Computed values

electron-induced dipolar dissociation of gaseous PdOBr into O⁻ and PdBr⁺; B2GP-PLYP-D3(BJ)//ωB97X-D3(BJ) (remark: not checked against measurements); thermochemical threshold energy at 0 K 10.24 eV
BrF⁻ + F dissociation channel of electron attachment to an isolated BrF$_{2}$ molecule; CCSD(T)//ωB97X-D3(BJ) (remark: not checked against measurements); thermochemical threshold energy at 0 K -1.04 eV
gas-phase ion-pair formation e⁻ + Ta(O)Me → TaMe⁺ + O⁻ + e⁻; PBE0-D3(BJ)//ωB97X-D3(BJ) (remark: not checked against measurements); thermochemical threshold energy at 0 K 13.30 eV
gas-phase ion-pair formation e⁻ + SiF(OEt) → Si(OEt)⁺ + F⁻ + e⁻; ωB97M-V//ωB97X-D3(BJ) (remark: not checked against measurements); thermochemical threshold energy at 0 K 9.15 eV